crystal	symmetry	case	functional	average electron effective mass [mₑ]
Sc2O2Se	I4/mmm, no. 139	at 15 GPa	PBE	3.78
SnSi7C8	Pm, no. 6	ε_biax = -0.75% in the (001) plane	PBE	0.35